Within DFT-PBEsol, a (10-10) film of SrPtZn (about 12 Å thick (on the ordered crystal's own axes), with Ca for the outermost Sr) (remark: doubtful) is found to have a N(E) within ~0.2 eV of E$_{F}$ of 0.327 states/eV per atom.
Within DFT-PBEsol, a film with its surfaces parallel to the (001) planes of Mn-Co compound Mn$_{3}$Co$_{2}$ (~9 Å thick ({11-21} of the parent hexagonal lattice), outermost Co replaced by Ni) (remark: doubtful) is found to have a N(E) within ~0.2 eV of E$_{F}$ of 1.280 states/eV per atom, a spin polarisation in the vicinity of the Fermi level of -4.99 % and a maximum local spin moment of 3.328 Bohr magnetons.